Simulation summary

RbAlSe2 (C2/c) was studied in PBEsol, where its extinction coefficient at 193 nm equals 1.807 and its long-wavelength refractive index (mean over directions) equals 2.032.
PbZrO3 (110) (P2_1/c) (d_slab = 8.7 Å) was studied in LDA (remark: doubtful: it includes the strain energy of another functional's geometry), where its surface energy equals 0.99 J/m2.
Pt at the Pd position in VPd3 (P6_3/mmc) (1 of 18 replaced) was studied in PBEsol, where its density of states within about 0.4 eV of the Fermi level equals 0.929 states/eV per atom, its spin polarisation near the Fermi level equals 44.09 %, its net spin moment of the cell equals 6.155 μB and its largest spin moment on one atom equals 0.965 μB.
Within HSE06, Ru5Si3 (P63/mcm) is found to have a density of states within about 0.4 eV of the Fermi level of 0.443 states/eV per atom.
Neutral interstitial Au in RbK3Au2P2 (Pm) (relative to the pure elements, supercell of 32 atoms) was studied in PET-OMat-S (machine-learned potential), where its formation energy equals 0.69 eV.
Within r2SCAN, YPtNi (10-10) (P-62m) (d_slab = 5.9 Å) is found to have a mean distance to the nearest neighbour of 2.567 Å, a distance between the film's outermost nuclei of 4.465 Å and a shortest distance between two atoms of 2.532 Å.
A neutral Mg-on-In antisite defect (next to 4 In and 8 Mg) in Mg4In3Ga2 (C2/m) (relative to the pure elements, supercell of 36 atoms) was studied in MACE-MPA-0 (machine-learned potential), where its formation energy equals 0.10 eV.
Within PBEsol, Si5CGe4 (I-4) is found to have a volume of 18.4 Å³/atom.
A neutral Ta-site vacancy in TaWSi4 (C2/m) (relative to the pure elements, supercell of 36 atoms) was studied in r²SCAN-L (remark: doubtful: it includes the strain energy of another functional's geometry), where its formation energy equals 4.11 eV.
Within PBEsol, the (100) surface of MgLaSn (I4/mmm) (4.5 Å film) is found to have a density of states within about 0.2 eV of the Fermi level of 0.829 states/eV per atom.
Within PBEsol, a neutral Si-site vacancy in PuCo2Si2 (Fmmm) (relative to the pure elements, supercell of 30 atoms) is found to have a formation energy of 3.78 eV.
Within r2SCAN, Al2V2O7 (001) (C2/c) (d_slab = 14.5 Å) is found to have a mean distance to the nearest neighbour of 1.779 Å, a distance between the film's outermost nuclei of 13.07 Å and a shortest distance between two atoms of 1.722 Å.